## tetragonal In2Ni (I4/mcm, tetragonal), (101) surface plane, 10.3 Å film
DFT-PBEsol results
E_surf: 0.88 J/m2

## orthorhombic B2FeNi3 (Fmm2, orthorhombic), (110) surface plane, 3.6 Å film
DFT-PBEsol results
remark: not the ground state
E_surf: 2.65 J/m2

## orthorhombic ordered Ge0.25Si0.75O2 (Immm, orthorhombic), (010) surface plane, 9.1 Å film
rigid-ion Morse (force field) results
E_surf: 1.96 J/m2

## wurtzite GaSb (P63mc), (11-20) surface, 4.3 Å film
PET-OMat-S+D3(BJ) (machine-learned potential) results
E_surf: 0.57 J/m2

## Hf3TiN2 (Amm2), (010) surface, 11.2 Å film
PET-OMat-S (machine-learned potential) results
E_surf: 2.02 J/m2

## NiAs-type SnCu (P63/mmc), (11-20) surface, 4.1 Å film
DFT-PBE results
remark: doubtful: it includes the strain energy of another functional's geometry
E_surf: 0.74 J/m2

## hexagonal tungsten mononitride (WN) (P6_3mc, hexagonal), (10-10) surface plane, 10.0 Å film
DFT-PBE results
E_surf: 1.15 J/m2

## monoclinic MoSi6W2 (C2/m, monoclinic), (100) surface plane, 11.7 Å film
RPBE results
remark: doubtful: it includes the strain energy of another functional's geometry
E_surf: 2.43 J/m2

## rhombohedral AlB2Ga2P5 (R3m, rhombohedral), (11-20) surface plane, 5.4 Å film
PET-OMat-S (machine-learned potential) results
remark: doubtful: the cells may differ in a second way, such as a distortion that only some of them made, so their differences needn't come from the stated change
E_surf: 0.65 J/m2

## trigonal AsIn2N (P3m1, trigonal), (11-20) surface plane, 3.9 Å film
AM05 results
remark: doubtful: it includes the strain energy of another functional's geometry
E_surf: 0.29 J/m2

## rock-salt zinc oxide, (110) surface plane, 15.1 Å film
rigid-ion Morse (force field) results
E_surf: 1.94 J/m2

## Sr2NiWO6 (I4/m), (100) surface, 11.2 Å film
r²SCAN+rVV10 results
remark: not the ground state; doubtful: it includes the strain energy of another functional's geometry
E_surf: 1.62 J/m2

## trigonal Mg2S3Sn (P-3m1, trigonal), (10-10) surface plane, 13.1 Å film
PET-OMat-S (machine-learned potential) results
E_surf: 0.63 J/m2

## trigonal HgMgTe3Zn (P3m1, trigonal), (11-20) surface plane, 4.5 Å film
DFT-PBEsol results
E_surf: 0.23 J/m2

## tetragonal STO, (100) surface plane, 8.2 Å film
rigid-ion Morse (force field) results
remark: doubtful
E_surf: 1.62 J/m2

## rhombohedral AuGaLi4Mg2 (R3m, rhombohedral), (11-20) surface plane, 6.9 Å film
RPBE+D3 results
remark: doubtful: it includes the strain energy of another functional's geometry
E_surf: 1.12 J/m2

## TlI (Fm-3m), (110) surface, 7.6 Å film
DFT (LDA) results
remark: doubtful: it includes the strain energy of another functional's geometry
E_surf: 0.31 J/m2

## Al3BP4 (Cm), (010) surface, 7.4 Å film
PBE+D3(BJ) results
remark: doubtful: it includes the strain energy of another functional's geometry
E_surf: 0.95 J/m2

## trigonal MoN2Ta (P-3m1, trigonal), (10-10) surface plane, 7.5 Å film
DFT-PBE results
remark: doubtful: it includes the strain energy of another functional's geometry
E_surf: 2.07 J/m2

## rhombohedral CoRh (R-3m, rhombohedral), (11-20) surface plane, 7.9 Å film
DFT-PBE results
E_surf: 2.20 J/m2

## tetragonal ordered Si0.5Ge0.5O2 (P-42_1m, tetragonal), (100) surface plane, 8.7 Å film
rigid-ion Morse (force field) results
E_surf: 1.86 J/m2

## orthorhombic B3V2 (Cmcm, orthorhombic), (001) surface plane, 6.0 Å film
PET-OMat-S (machine-learned potential) results
E_surf: 3.64 J/m2

## 3R-CaSi2 (R-3m), (10-11) surface, 16.1 Å film
DFT-PBE results
remark: doubtful: it includes the strain energy of another functional's geometry
E_surf: 0.93 J/m2

## defect stannite zinc indium selenide, (101) surface plane, 15.3 Å film
DFT-r2SCAN results
E_surf: 0.51 J/m2